Relaxed structures from a DFT study of an adlayer of CoCp on Co/Si-terminated CoSi2(110)

They can include metastable forms and reference structures, such as a clean host or a free molecule. Learned potentials proposed many of the starting structures, and made any amorphous part.

A slab (C40Co48H40Si80, net moment 1.4 μB), relaxed in rev-vdW-DF2 with the first 72 atoms held:
208
Lattice="13.1029 0 0 -4.3676 12.3535 0 0 0 27.5" pbc="T T F"
Co 0 0 6
Co 6.551 0 6
Si 2.184 0.772 6
Si 8.735 0.772 6
Si 0 2.316 6
Si 6.551 2.316 6
Co 2.184 3.088 6
Co 8.735 3.088 6
Si 4.368 3.861 6
Si 10.919 3.861 6
Si 2.184 5.405 6
Si 8.735 5.405 6
Co -2.184 6.177 6
Co 4.368 6.177 6
Si 0 6.949 6
Si 6.551 6.949 6
Si -2.184 8.493 6
Si 4.368 8.493 6
Co 0 9.265 6
Co 6.552 9.265 6
Si 2.184 10.037 6
Si 8.735 10.037 6
Si 0 11.581 6
Si 6.551 11.581 6
Co 3.276 0 7.891
Co 9.827 0 7.891
Si 5.46 0.772 7.891
Si 12.011 0.772 7.891
Si 3.276 2.316 7.891
Si 9.827 2.316 7.891
Co -1.092 3.088 7.891
Co 5.459 3.088 7.891
Si 1.092 3.861 7.891
Si 7.643 3.861 7.891
Si -1.092 5.405 7.891
Si 5.46 5.405 7.891
Co 1.092 6.177 7.891
Co 7.643 6.177 7.891
Si 3.276 6.949 7.891
Si 9.827 6.949 7.891
Si 1.092 8.493 7.891
Si 7.643 8.493 7.891
Co -3.276 9.265 7.891
Co 3.276 9.265 7.891
Si -1.092 10.037 7.891
Si 5.46 10.037 7.891
Si -3.276 11.581 7.891
Si 3.276 11.581 7.891
Co 0 0 9.783
Co 6.551 0 9.783
Si 2.184 0.772 9.783
Si 8.735 0.772 9.783
Si 0 2.316 9.783
Si 6.551 2.316 9.783
Co 2.184 3.088 9.783
Co 8.735 3.088 9.783
Si 4.368 3.861 9.783
Si 10.919 3.861 9.783
Si 2.184 5.405 9.783
Si 8.735 5.405 9.783
Co -2.184 6.177 9.783
Co 4.368 6.177 9.783
Si 0 6.949 9.783
Si 6.551 6.949 9.783
Si -2.184 8.493 9.783
Si 4.368 8.493 9.783
Co 0 9.265 9.783
Co 6.552 9.265 9.783
Si 2.184 10.037 9.783
Si 8.735 10.037 9.783
Si 0 11.581 9.783
Si 6.551 11.581 9.783
Si 5.446 0.772 11.639
Si 11.961 0.785 11.594
Si 9.823 2.26 11.612
Co 1.044 6.158 11.634
Si 3.235 6.938 11.622
Si 1.137 8.471 11.601
Si -3.292 11.639 11.644
Co 5.446 12.296 11.635
Si 3.263 2.322 11.669
Si 1.126 3.843 11.666
Si 7.722 3.865 11.692
Si -1.15 5.412 11.727
Si 5.443 5.488 11.68
Si 9.9 6.924 11.665
Si 7.626 8.554 11.698
Si 5.527 10 11.703
Si -1.029 10.058 11.653
Si 3.234 11.604 11.67
Co -1.132 12.35 11.654
Co 5.461 3.099 11.766
Co 11.97 3.087 11.764
Co 7.637 6.184 11.77
Co 3.303 9.248 11.768
Co -3.254 9.254 11.777
Co -0.062 0.245 13.428
Si 6.848 2.256 13.363
Si 4.231 4.167 13.356
Si 8.774 10.354 13.444
Co 8.931 2.984 13.531
Co 4.247 6.36 13.535
Si -0.019 7.001 13.472
Si -1.862 8.633 13.468
Co 0.295 9.328 13.472
Si 6.552 11.563 13.526
Co 6.454 0.069 13.572
Si 8.761 0.624 13.565
Co 2.303 3.083 13.605
Si 2.074 5.419 13.56
Co 8.681 7.531 13.567
Si -0.085 11.732 13.575
Si 2.336 0.79 13.681
Si 0.084 2.821 13.697
Si 8.722 5.252 13.722
Co -2.211 6.265 13.725
Si 6.465 6.921 13.696
Si 4.529 8.857 13.704
Si 11.16 4.018 13.839
Co 6.78 9.285 13.815
Si 2.645 10.254 13.772
Co 4.88 2.346 14.496
Co 0.094 5.233 14.871
Co 4.727 11.04 14.972
Co 0.901 1.507 15.231
C -2.487 9.071 15.201
C 9.515 10.101 15.176
Co 1.042 10.704 15.203
C 9.9 7.757 15.287
Co 5.255 7.728 15.431
C 8.206 9.392 15.491
Co 9.722 4.383 15.563
C 8.517 7.978 15.554
H 11.361 1.982 15.743
H 10.428 6.872 15.684
H 0.935 7.439 15.736
H -3.37 11.024 15.703
H 5.489 4.743 15.802
H 7.261 2.738 15.865
H 10.363 0.54 16.025
H 7.765 0.68 16.019
C 6.198 2.626 16.017
C 5.259 3.696 15.98
H 7.857 7.266 16.037
H -1.741 9.214 15.991
H 2.526 5.418 16.146
C 12.288 1.718 16.238
C 3.958 3.127 16.194
H 3.008 3.647 16.23
H 7.489 9.855 16.167
H 7.921 11.842 16.235
C 5.49 1.411 16.301
H 0.16 9.022 16.271
C 4.119 1.723 16.377
C 0.65 6.592 16.364
H -1.286 11.273 16.442
H 5.904 0.42 16.453
C 12.798 0.411 16.478
H 3.324 1.009 16.518
H 2.668 7.817 16.5
C 5.38 12.265 16.65
C 8.329 0.08 16.717
C 0.109 2.66 16.789
H -0.009 3.738 16.803
C 1.655 5.628 16.752
C 3.709 7.816 16.785
H 7.269 4.819 16.941
C 0.4 9.862 16.931
H 4.133 9.998 16.922
C 4.512 8.979 16.966
C 8.312 4.585 17.108
H 4.187 5.652 17.128
C 4.517 6.679 17.075
C -0.504 10.968 17.132
C 0.936 0.548 17.17
H 8.37 2.318 17.228
C 8.876 3.273 17.22
C 9.362 5.518 17.321
C 1.186 1.935 17.358
H 9.264 6.594 17.394
C 5.821 7.141 17.429
C 5.812 8.553 17.363
C 10.249 3.412 17.497
C 10.567 4.787 17.517
H -2.817 12.086 17.545
C -0.149 6.826 17.554
H -0.985 7.519 17.632
H 6.633 9.201 17.642
H 10.916 2.591 17.719
H -1.562 5.212 17.713
H 6.648 6.528 17.775
H 2.032 2.364 17.883
C 5.793 11.744 17.923
C 3.527 12.018 17.995
C 1.459 5.292 18.09
C 1.134 9.69 18.158
H 6.817 11.534 18.227
H 1.881 8.925 18.35
C -0.285 11.466 18.423
H 2.505 12.031 18.361
C 0.351 6.043 18.582
H 2.061 4.6 18.68
C 4.66 11.595 18.728
H -0.793 12.314 18.883
C 0.702 10.659 19.055
H -0.044 5.997 19.597
H 4.645 11.201 19.743
H 1.076 10.799 20.069

A slab (C40Co48H40Si80, net moment 2.9 μB), relaxed in rev-vdW-DF2 with the first 72 atoms held:
208
Lattice="13.1029 0 0 -4.3676 12.3535 0 0 0 27.5" pbc="T T F"
Co 0 0 6
Co 6.551 0 6
Si 2.184 0.772 6
Si 8.735 0.772 6
Si 0 2.316 6
Si 6.551 2.316 6
Co 2.184 3.088 6
Co 8.735 3.088 6
Si 4.368 3.861 6
Si 10.919 3.861 6
Si 2.184 5.405 6
Si 8.735 5.405 6
Co -2.184 6.177 6
Co 4.368 6.177 6
Si 0 6.949 6
Si 6.551 6.949 6
Si -2.184 8.493 6
Si 4.368 8.493 6
Co 0 9.265 6
Co 6.552 9.265 6
Si 2.184 10.037 6
Si 8.735 10.037 6
Si 0 11.581 6
Si 6.551 11.581 6
Co 3.276 0 7.891
Co 9.827 0 7.891
Si 5.46 0.772 7.891
Si 12.011 0.772 7.891
Si 3.276 2.316 7.891
Si 9.827 2.316 7.891
Co -1.092 3.088 7.891
Co 5.459 3.088 7.891
Si 1.092 3.861 7.891
Si 7.643 3.861 7.891
Si -1.092 5.405 7.891
Si 5.46 5.405 7.891
Co 1.092 6.177 7.891
Co 7.643 6.177 7.891
Si 3.276 6.949 7.891
Si 9.827 6.949 7.891
Si 1.092 8.493 7.891
Si 7.643 8.493 7.891
Co -3.276 9.265 7.891
Co 3.276 9.265 7.891
Si -1.092 10.037 7.891
Si 5.46 10.037 7.891
Si -3.276 11.581 7.891
Si 3.276 11.581 7.891
Co 0 0 9.783
Co 6.551 0 9.783
Si 2.184 0.772 9.783
Si 8.735 0.772 9.783
Si 0 2.316 9.783
Si 6.551 2.316 9.783
Co 2.184 3.088 9.783
Co 8.735 3.088 9.783
Si 4.368 3.861 9.783
Si 10.919 3.861 9.783
Si 2.184 5.405 9.783
Si 8.735 5.405 9.783
Co -2.184 6.177 9.783
Co 4.368 6.177 9.783
Si 0 6.949 9.783
Si 6.551 6.949 9.783
Si -2.184 8.493 9.783
Si 4.368 8.493 9.783
Co 0 9.265 9.783
Co 6.552 9.265 9.783
Si 2.184 10.037 9.783
Si 8.735 10.037 9.783
Si 0 11.581 9.783
Si 6.551 11.581 9.783
Co 11.984 3.058 11.633
Co 3.249 9.235 11.632
Co 3.262 0.018 11.688
Si 12.001 0.739 11.698
Si 5.489 0.804 11.655
Si 9.804 2.299 11.67
Si 3.258 2.376 11.693
Si 1.061 3.823 11.659
Si 7.688 3.823 11.652
Si -1.11 5.379 11.651
Si 5.396 5.449 11.664
Co 1.07 6.118 11.715
Co 7.63 6.194 11.688
Si 3.266 6.916 11.698
Si 9.856 6.981 11.655
Si 1.069 8.476 11.67
Si 7.625 8.553 11.694
Si -1.047 9.999 11.652
Si 5.429 10 11.659
Si -3.338 11.626 11.664
Si 3.258 11.556 11.651
Co 5.438 12.295 11.715
Co 5.486 3.126 11.825
Co -3.25 9.303 11.825
Si 8.928 5.331 13.325
Si 0.193 11.508 13.325
Si 2.014 0.944 13.358
Si 6.381 7.122 13.357
Co 6.587 0.002 13.502
Si 10.926 3.85 13.503
Co -2.148 6.179 13.502
Si 2.191 10.027 13.503
Co 13.082 0.009 13.62
Si 8.975 0.854 13.644
Si -0.109 2.314 13.578
Co 8.764 3.096 13.599
Co 2.079 3.153 13.556
Si 4.398 3.903 13.645
Co 4.346 6.187 13.62
Si 0.239 7.03 13.644
Si 4.258 8.492 13.577
Co 0.03 9.273 13.599
Co 6.447 9.33 13.557
Si 8.766 10.079 13.646
Co 6.676 4.771 13.68
Co -2.058 10.947 13.68
Si 6.542 2.418 13.772
Si 2.158 5.645 13.798
Si -2.192 8.595 13.771
Si 6.526 11.824 13.801
Co 10.996 2.011 14.896
Co 2.257 8.185 14.896
Co 7.593 1.251 15.298
H 8.066 6.152 15.262
Co -1.142 7.428 15.298
H -0.666 12.325 15.262
Co 3.145 4.369 15.363
Co 7.514 10.549 15.364
C 7.283 5.406 15.574
C -1.448 11.579 15.574
H 3.659 1.702 15.937
H 0.163 5.075 15.95
H 10.536 5.085 15.932
H 8.026 7.882 15.941
H 4.527 11.248 15.947
H 1.796 11.265 15.937
H 1.329 0.751 16.025
H 5.694 6.936 16.021
H -0.842 3.481 16.243
H 3.525 9.653 16.239
H 8.807 3.865 16.267
C -1.92 5.862 16.316
H 0.08 10.038 16.265
C 2.447 12.04 16.319
C 2.007 0.012 16.431
C 3.453 2.652 16.409
C -0.49 5.832 16.373
C 6.37 6.195 16.428
C 7.821 8.832 16.412
C 3.876 12.008 16.372
C 8.039 4.58 16.549
C -0.689 10.753 16.549
H 1.202 2.69 16.589
H 5.569 8.873 16.593
C 2.159 3.18 16.726
H 5.512 3.519 16.696
H 4.054 7.095 16.744
C 6.527 9.361 16.728
H -3.222 9.697 16.698
H -0.308 0.925 16.75
C 11.6 2.815 16.795
C 4.436 3.605 16.819
C 2.865 8.988 16.795
C 8.804 9.785 16.821
C 8.688 0.84 17.033
C 6.383 0.881 16.976
C -0.05 7.019 17.036
C -2.356 7.055 16.973
H 5.35 1.167 17.145
H 9.713 7.339 17.138
H 9.72 1.104 17.233
H 0.981 7.285 17.24
C 12.124 1.567 17.302
C 2.354 4.45 17.346
C 3.387 7.739 17.298
C 6.723 10.632 17.348
C 7.535 1.587 17.412
C 3.749 4.695 17.407
C -1.205 7.763 17.412
C 8.118 10.876 17.409
H 1.579 5.1 17.738
C 6.63 5.939 17.74
H 5.948 11.283 17.738
C -2.097 12.11 17.742
C 7.665 4.931 17.816
H 4.23 5.55 17.847
C -1.061 11.103 17.815
H 8.6 11.731 17.848
H 7.537 2.528 17.945
C 10.786 3.358 17.882
H 10.289 4.32 17.892
H -1.208 8.704 17.945
C 2.056 9.534 17.885
H 1.562 10.497 17.895
H 1.809 0.246 18.601
C 11.634 1.358 18.582
H 6.168 6.43 18.598
C 2.901 7.53 18.581
H 8.088 4.546 18.745
H -0.636 10.718 18.744
C 10.819 2.482 18.942
C 2.091 8.657 18.944
H 11.831 0.503 19.227
H 3.097 6.674 19.225
H 10.316 2.615 19.9
H 1.591 8.79 19.903

A slab (C40Co48H40Si80), relaxed in rev-vdW-DF2 with the first 72 atoms held:
208
Lattice="13.1029 0 0 -4.3676 12.3535 0 0 0 27.5" pbc="T T F"
Co 0 0 6
Co 6.551 0 6
Si 2.184 0.772 6
Si 8.735 0.772 6
Si 0 2.316 6
Si 6.551 2.316 6
Co 2.184 3.088 6
Co 8.735 3.088 6
Si 4.368 3.861 6
Si 10.919 3.861 6
Si 2.184 5.405 6
Si 8.735 5.405 6
Co -2.184 6.177 6
Co 4.368 6.177 6
Si 0 6.949 6
Si 6.551 6.949 6
Si -2.184 8.493 6
Si 4.368 8.493 6
Co 0 9.265 6
Co 6.552 9.265 6
Si 2.184 10.037 6
Si 8.735 10.037 6
Si 0 11.581 6
Si 6.551 11.581 6
Co 3.276 0 7.891
Co 9.827 0 7.891
Si 5.46 0.772 7.891
Si 12.011 0.772 7.891
Si 3.276 2.316 7.891
Si 9.827 2.316 7.891
Co -1.092 3.088 7.891
Co 5.459 3.088 7.891
Si 1.092 3.861 7.891
Si 7.643 3.861 7.891
Si -1.092 5.405 7.891
Si 5.46 5.405 7.891
Co 1.092 6.177 7.891
Co 7.643 6.177 7.891
Si 3.276 6.949 7.891
Si 9.827 6.949 7.891
Si 1.092 8.493 7.891
Si 7.643 8.493 7.891
Co -3.276 9.265 7.891
Co 3.276 9.265 7.891
Si -1.092 10.037 7.891
Si 5.46 10.037 7.891
Si -3.276 11.581 7.891
Si 3.276 11.581 7.891
Co 0 0 9.783
Co 6.551 0 9.783
Si 2.184 0.772 9.783
Si 8.735 0.772 9.783
Si 0 2.316 9.783
Si 6.551 2.316 9.783
Co 2.184 3.088 9.783
Co 8.735 3.088 9.783
Si 4.368 3.861 9.783
Si 10.919 3.861 9.783
Si 2.184 5.405 9.783
Si 8.735 5.405 9.783
Co -2.184 6.177 9.783
Co 4.368 6.177 9.783
Si 0 6.949 9.783
Si 6.551 6.949 9.783
Si -2.184 8.493 9.783
Si 4.368 8.493 9.783
Co 0 9.265 9.783
Co 6.552 9.265 9.783
Si 2.184 10.037 9.783
Si 8.735 10.037 9.783
Si 0 11.581 9.783
Si 6.551 11.581 9.783
Si 9.837 2.334 11.625
Si 7.627 3.844 11.642
Si 5.459 5.373 11.639
Si 5.452 0.749 11.656
Si 12.047 0.779 11.652
Si 3.217 2.322 11.706
Co 5.417 3.036 11.659
Co 11.99 3.068 11.694
Si 1.128 3.853 11.686
Si -1.112 5.425 11.693
Co 7.617 6.13 11.721
Co 1.093 6.158 11.684
Si 9.855 6.906 11.696
Si 3.305 6.96 11.683
Si 1.116 8.511 11.651
Si 7.624 8.467 11.688
Co 9.81 9.204 11.688
Si -1.099 10.023 11.656
Si 5.529 10.006 11.652
Si -3.292 11.552 11.653
Si 3.221 11.633 11.659
Co -1.144 12.32 11.699
Co 5.462 12.337 11.681
Co 3.289 9.326 11.824
Si 8.652 0.963 13.356
Si -0.013 7.118 13.443
Si 6.776 11.546 13.367
Co 0.094 0.047 13.517
Si 6.653 2.371 13.468
Co 8.801 3.175 13.474
Si 4.363 3.934 13.49
Si 2.351 5.426 13.497
Co 4.489 6.191 13.493
Si -2.034 8.549 13.525
Co 0.084 9.36 13.488
Si 8.776 10.121 13.525
Co 6.584 0.081 13.588
Si 0.031 2.595 13.629
Co -2.117 6.251 13.646
Si 4.445 8.622 13.609
Co 6.614 9.297 13.594
Si 0.013 11.954 13.644
Co 2.21 3.155 13.654
Si 11.204 3.995 13.727
Si 8.788 5.75 13.709
Co 4.507 11 13.697
Si 2.411 0.909 13.77
Si 6.81 7.05 13.814
Si 2.342 10.139 13.817
Co 0.351 5.189 14.456
Co 4.795 2.052 14.603
Co 9.209 8.233 14.642
H 9.782 0.254 15.317
Co 0.848 1.435 15.301
Co 9.674 4.451 15.26
Co 5.18 7.529 15.319
Co 0.817 10.75 15.27
H 2.432 7.567 15.457
C 4.95 11.642 15.631
H 7.477 2.808 15.794
H -1.928 10.979 15.758
H 11.282 0.946 15.89
H 0.925 6.857 15.946
H 3.747 5.237 16.033
H 5.64 3.708 16.111
C 3.311 7.45 16.083
H -0.752 8.546 16.058
H 9.466 9.858 16.139
H 6.878 10.541 16.114
H 7.256 5.489 16.236
C -0.975 10.775 16.24
H 7.391 0.282 16.282
C 8.218 3.447 16.25
C 0.433 5.956 16.345
C 12.235 1.131 16.36
C 4.017 6.231 16.36
C -0.34 9.498 16.359
C 5.183 2.786 16.501
H -0.787 3.376 16.508
C 8.093 4.852 16.508
H -1.666 6.811 16.464
H 7.152 8.518 16.504
C 5.961 10.983 16.491
H 3.038 3.433 16.558
C 9.362 8.89 16.648
C 3.914 12.094 16.589
C 0.088 0.14 16.735
C -0.331 2.412 16.698
H 3.709 9.563 16.717
H 8.692 11.421 16.671
H 9.826 1.99 16.782
C 9.471 3.014 16.771
C 3.985 8.513 16.754
H 4.062 0.46 16.899
C -0.121 11.746 16.851
C -0.832 6.357 16.991
C 3.864 2.988 17.101
C 8.044 8.483 17.117
C 0.882 9.683 17.085
C 9.287 5.278 17.163
C 5.099 6.553 17.238
C 1.209 0.813 17.311
C 0.933 2.204 17.298
C 10.121 4.143 17.339
H 2.257 5.05 17.386
H 1.563 8.891 17.382
C 1.012 11.066 17.38
H 7.01 1.844 17.532
C 1.232 5.388 17.452
H 9.515 6.29 17.473
C 5.063 7.951 17.478
C 5.963 2.117 17.569
H 2.092 0.338 17.724
H 1.54 3 17.692
H 5.793 5.841 17.679
H 11.079 4.145 17.84
C -2.86 8.694 17.809
C 5.6 11.118 17.798
H -1.817 8.964 17.883
H 1.827 11.528 17.918
C 4.326 11.805 17.86
H 5.745 8.517 18.096
C -0.762 6.09 18.329
C 3.859 2.501 18.384
C 8.136 8.043 18.418
C 0.517 5.476 18.612
C 5.173 1.974 18.674
H 6.18 10.784 18.66
H 3.812 12.073 18.785
C 9.499 8.209 18.854
H 7.339 7.626 19.032
H 3.026 2.507 19.086
H -1.534 6.306 19.065
H 5.478 1.539 19.626
H 0.868 5.178 19.601
H 9.872 7.997 19.855

A slab (C40Co48H40Si80), relaxed in rev-vdW-DF2 with the first 72 atoms held:
208
Lattice="13.1029 0 0 -4.3676 12.3535 0 0 0 27.5" pbc="T T F"
Co 0 0 6
Co 6.551 0 6
Si 2.184 0.772 6
Si 8.735 0.772 6
Si 0 2.316 6
Si 6.551 2.316 6
Co 2.184 3.088 6
Co 8.735 3.088 6
Si 4.368 3.861 6
Si 10.919 3.861 6
Si 2.184 5.405 6
Si 8.735 5.405 6
Co -2.184 6.177 6
Co 4.368 6.177 6
Si 0 6.949 6
Si 6.551 6.949 6
Si -2.184 8.493 6
Si 4.368 8.493 6
Co 0 9.265 6
Co 6.552 9.265 6
Si 2.184 10.037 6
Si 8.735 10.037 6
Si 0 11.581 6
Si 6.551 11.581 6
Co 3.276 0 7.891
Co 9.827 0 7.891
Si 5.46 0.772 7.891
Si 12.011 0.772 7.891
Si 3.276 2.316 7.891
Si 9.827 2.316 7.891
Co -1.092 3.088 7.891
Co 5.459 3.088 7.891
Si 1.092 3.861 7.891
Si 7.643 3.861 7.891
Si -1.092 5.405 7.891
Si 5.46 5.405 7.891
Co 1.092 6.177 7.891
Co 7.643 6.177 7.891
Si 3.276 6.949 7.891
Si 9.827 6.949 7.891
Si 1.092 8.493 7.891
Si 7.643 8.493 7.891
Co -3.276 9.265 7.891
Co 3.276 9.265 7.891
Si -1.092 10.037 7.891
Si 5.46 10.037 7.891
Si -3.276 11.581 7.891
Si 3.276 11.581 7.891
Co 0 0 9.783
Co 6.551 0 9.783
Si 2.184 0.772 9.783
Si 8.735 0.772 9.783
Si 0 2.316 9.783
Si 6.551 2.316 9.783
Co 2.184 3.088 9.783
Co 8.735 3.088 9.783
Si 4.368 3.861 9.783
Si 10.919 3.861 9.783
Si 2.184 5.405 9.783
Si 8.735 5.405 9.783
Co -2.184 6.177 9.783
Co 4.368 6.177 9.783
Si 0 6.949 9.783
Si 6.551 6.949 9.783
Si -2.184 8.493 9.783
Si 4.368 8.493 9.783
Co 0 9.265 9.783
Co 6.552 9.265 9.783
Si 2.184 10.037 9.783
Si 8.735 10.037 9.783
Si 0 11.581 9.783
Si 6.551 11.581 9.783
Co 11.997 3.114 11.625
Si 5.412 5.424 11.647
Si 9.83 6.97 11.636
Co 3.268 9.219 11.63
Si -1.058 10.021 11.623
Co 3.256 0.015 11.69
Si 5.502 0.779 11.675
Si 11.992 0.774 11.691
Si 9.819 2.316 11.698
Si 3.245 2.354 11.702
Si 1.082 3.837 11.688
Si 7.698 3.801 11.669
Si -1.102 5.419 11.67
Co 7.611 6.133 11.681
Co 1.109 6.155 11.702
Si 3.292 6.901 11.705
Si 1.097 8.499 11.668
Si 7.607 8.493 11.694
Si 5.455 10.021 11.664
Si 3.271 11.544 11.653
Si -3.348 11.622 11.666
Co 5.444 12.343 11.697
Co 5.468 3.111 11.807
Co -3.241 9.287 11.816
Si 0.212 11.496 13.318
Si 1.98 0.902 13.392
Si 8.891 5.409 13.381
Si -0.137 2.324 13.547
Si 10.921 3.934 13.51
Co -2.185 6.245 13.497
Si 0.076 7.001 13.502
Si 6.454 6.981 13.499
Si 4.363 8.398 13.462
Co 6.457 9.244 13.549
Co 0.008 9.296 13.509
Si 2.225 9.994 13.541
Si 6.564 2.258 13.607
Co 2.084 3.087 13.585
Si 2.123 5.477 13.644
Co 4.386 6.076 13.58
Si 8.744 10.054 13.564
Co 2.286 12.299 13.563
Co 8.631 12.324 13.608
Si 8.995 0.775 13.71
Co 8.795 3.047 13.671
Si 4.359 3.794 13.71
Co 6.722 4.596 13.716
Co -2.053 10.985 13.707
Si 6.441 11.575 13.732
Si -2.179 8.618 13.794
Co 11.128 2.282 15.04
Co 3.903 9.877 15.043
H 3.815 0.11 15.266
Co 7.555 1.252 15.323
Co -1.026 7.505 15.306
Co 7.572 10.391 15.34
H 8.596 3.974 15.388
Co 3.079 4.521 15.386
C 7.557 4.379 15.649
C -1.346 11.741 15.588
H 8.997 8.032 15.705
H 1.82 8.537 15.728
H -0.481 4.891 15.787
H 8.14 6.536 15.855
H 4.242 7.413 15.931
H 1.552 11.693 15.9
H 1.534 0.99 16.066
H 12.888 0.433 16.177
C 8.44 8.789 16.247
H 0.025 10.067 16.194
C -0.699 5.813 16.312
H 6.329 8.051 16.293
C 12.166 1.192 16.436
C 7.814 5.641 16.362
C 2.627 8.925 16.352
H 4.189 11.475 16.429
C 2.121 0.17 16.456
H 4.908 2.717 16.479
H 0.27 3.079 16.5
H 10.148 5.854 16.456
C 3.905 8.265 16.521
C 7.046 8.821 16.541
C -0.72 10.785 16.519
H 6.81 2.423 16.64
C -0.692 2.591 16.608
C -1.998 6.33 16.643
H 1.331 6.699 16.576
C 2.097 12.341 16.581
H 5.936 12.345 16.569
C 10.784 0.954 16.654
C 7.161 3.462 16.733
C 0.267 6.773 16.736
H -3.021 10.212 16.667
C 4.182 3.47 16.752
H 5.342 5.404 16.788
C 9.034 9.973 16.766
C 4.406 4.874 16.924
C 3.483 12.154 16.931
H 2.348 2.239 17.004
C 10.172 2.19 16.978
C 2.804 3.213 17.005
C 11.166 3.196 16.958
H 9.131 2.358 17.224
H 10.995 4.224 17.232
C 2.182 4.437 17.35
C 3.168 5.457 17.306
C -1.812 7.587 17.295
C -0.421 7.851 17.349
C 6.793 10.032 17.272
C 8.024 10.719 17.427
H 1.146 4.577 17.638
H 3.013 6.495 17.567
C 2.357 9.598 17.607
C 5.836 0.608 17.719
C 7.621 5.474 17.706
H -2.597 8.223 17.692
H 5.83 10.347 17.663
H 4.781 0.863 17.79
H 0.056 8.708 17.801
H 1.516 10.252 17.816
C -1.175 11.014 17.787
C -2.115 12.117 17.751
C 7.236 4.102 17.941
C 4.333 8.505 17.855
H 8.166 11.649 17.966
C 8.038 0.299 18.241
H 5.228 8.092 18.314
H 7.729 6.242 18.474
C 3.382 9.316 18.505
H 1.743 0.182 18.62
C 6.795 0.786 18.713
H -0.88 10.488 18.696
H 8.977 0.315 18.792
H 7.015 3.661 18.911
H 3.451 9.694 19.524
H 6.628 1.252 19.684
